First-principles data

Task: estimate the GGA-PBE result for GaAlNP (space group Pmm2) (-0.5% axial strain in the [100] direction).
Answer: lattice parameter along the a axis 3.492 Å, cell parameter along the b axis 3.573 Å, c lattice constant 4.962 Å, theoretical density 3.800 g/cm³, average nearest-neighbour interatomic distance 2.081 Å and minimum first-shell distance around N 1.971 Å

Q: What does GGA-PBE give for zinc-blende SiGe?
A: The average volume per atom is 21.9 A^3/atom.

Q: What does PBE+D4 give for In2GaP3 (space group P3m1)?
A: The E_form is -0.26 eV atom⁻¹.

Q: What does TPSS give for WC-type VN (space group P-6m2)?
A: The E_form is -1.24 eV atom⁻¹.
In experiments on VN (Fm-3m), the formation enthalpy is -217.2 kJ/mol (298 K).

Task: estimate the rev-vdW-DF2 result for Lu2MnGeTe5 (space group P3m1) (fixed Sc2MnGeTe5 cell).
Answer: total magnetic moment per atom 0.55 μB/atom

Task: estimate the GGA-PBE result for Fe2Sb (space group P4/nmm) (remark: not the ground state; doubtful).
Answer: theoretical density 8.267 g/cm³, average nearest-neighbour interatomic distance 2.602 Å and mean first-shell distance at the Fe site 2.657 Å

Task: estimate the HSE result for In3AlPAs3 (space group Pm).
Answer: theoretical minimum direct band gap 1.157 eV

Q: What does GGA-PBE give for BaSrTi2O6 (space group Fm-3m) (+0.8% axial strain in the [001] direction)?
A: The theoretical band gap Eg is 1.77 eV.
Experimentally, Ba0.5Sr0.5TiO3 (alloy, Pm-3m) has an optical gap of 3.05 eV (film, spin-coated at 5500 rpm on Si, annealed at 850 C, Tauc plot from reflectance).